DFT results

Formula; Symmetry; Case; Functional; Remark; γ_surf [J/m²]
NV2Zn; P63/mmc, No. 194; (10-10)-oriented surface, thickness t = 12.4 Å; HSE06; doubtful: it includes the strain energy of another functional's geometry; 2.63
C2GaGeV4; P-6m2, No. 187; (11-20)-oriented surface, thickness t = 4.4 Å; PET-MAD-S 1.6 (machine-learned potential); -; 2.58
GaPt5Zn4; P4/mmm, No. 123; (101)-oriented surface, thickness t = 5.6 Å; PBEsol; -; 1.70
6R-calcium disilicide; R-3m, No. 166; (11-20)-oriented surface, thickness t = 7.7 Å; HSE06; doubtful: it includes the strain energy of another functional's geometry; 0.99
La4Pt4Sr; I4/m, No. 87; (100)-oriented surface, thickness t = 19.1 Å; PBEsol; -; 0.74
CdGaNO; Pca21, No. 29; (010)-oriented surface, thickness t = 13.8 Å; HISS; doubtful: it includes the strain energy of another functional's geometry; 0.98
ZrPdGe; Pnma; (001) surface, 11.5 Å film; HSE06; doubtful: it includes the strain energy of another functional's geometry; 2.31
cobalt digermanide; I4/mcm, No. 140; (101)-oriented surface, thickness t = 9.4 Å; BLYP; doubtful: it includes the strain energy of another functional's geometry; 0.33
Mg5O6Zn; P-4m2, No. 115; (110)-oriented surface, thickness t = 4.0 Å; HSEsol; doubtful: it includes the strain energy of another functional's geometry; 1.18
cubic potassium hexabromoiridate(IV); -; (111)-oriented surface, thickness t = 5.9 Å; HISS+SOC; doubtful: it includes the strain energy of another functional's geometry; 0.06
BiCa; P63/mmc, No. 194; (10-10)-oriented surface, thickness t = 16.8 Å; HSE06; doubtful: it includes the strain energy of another functional's geometry; 0.47
BaCoO2; P3121, No. 152; (10-10)-oriented surface, thickness t = 6.6 Å; HSE06; -; 0.72
IrSiY; Pnma, No. 62; (010)-oriented surface, thickness t = 8.4 Å; HSE06; doubtful: it includes the strain energy of another functional's geometry; 1.84
GaIn4N5; Imm2, No. 44; (100)-oriented surface, thickness t = 6.9 Å; PBEsol; -; 1.46
sodium tetraiodoaluminate; I-4, No. 82; (100)-oriented surface, thickness t = 17.8 Å; PET-OMAD-S (machine-learned potential); -; 0.01
In2S2Se; C2/c, No. 15; (001)-oriented surface, thickness t = 6.0 Å; LDA; doubtful: it includes the strain energy of another functional's geometry; 0.37
Sb4SeTe5; Imm2, No. 44; (100)-oriented surface, thickness t = 4.3 Å; HSE06; doubtful: it includes the strain energy of another functional's geometry; 0.06
H6Mg2Ru; Fm-3m, No. 225; (111)-oriented surface, thickness t = 15.2 Å; vdW-DF-C09; doubtful: it includes the strain energy of another functional's geometry; 0.76
Ti2Ru3Ga; P-3m1; (10-10) surface, 3.7 Å film; HSE06; doubtful: it includes the strain energy of another functional's geometry; 2.94
BaFeSi3; I4mm, No. 107; (100)-oriented surface, thickness t = 10.6 Å; PBEsol; -; 0.92
Cu2GeSSe2; Cmc21, No. 36; (100)-oriented surface, thickness t = 17.3 Å; r2SCAN; -; 0.21
FLa2NSe; C2/m, No. 12; (110)-oriented surface, thickness t = 15.1 Å; r2SCAN+SOC; doubtful: it includes the strain energy of another functional's geometry; 0.90
B2Ga2InSb5; R3m, No. 160; (11-20)-oriented surface, thickness t = 4.1 Å; LDA; doubtful: it includes the strain energy of another functional's geometry; 0.48
IrPTe; Pmn21; (010) surface, 9.8 Å film; r2SCAN; -; 1.31
CoIr; I41/amd, No. 141; (001)-oriented surface, thickness t = 5.6 Å; PET-OMat-S (machine-learned potential); -; 2.87
CaPtH4; Immm; (001) surface, 10.2 Å film; r2SCAN; -; 0.22
ilmenite-type ZnSnO3; R-3; (11-20) surface, 10.6 Å film; MACE-MPA-0 (machine-learned potential); -; 1.08
C2NbTa; I41/amd, No. 141; (101)-oriented surface, thickness t = 8.0 Å; r2SCAN+SOC; -; 2.41
Hg2S4Si; I-42m, No. 121; (100)-oriented surface, thickness t = 8.7 Å; HSE06; -; 0.14
Co2Ni4Pt; Imm2, No. 44; (100)-oriented surface, thickness t = 5.1 Å; BEEF-vdW; doubtful: it includes the strain energy of another functional's geometry; 2.19
PdNi2Al3; P4/mmm; (110) surface, 10.3 Å film; PBEsol; -; 1.66
Pd6SiZn; I4/mmm, No. 139; (100)-oriented surface, thickness t = 8.1 Å; r2SCAN+rVV10; doubtful: it includes the strain energy of another functional's geometry; 1.74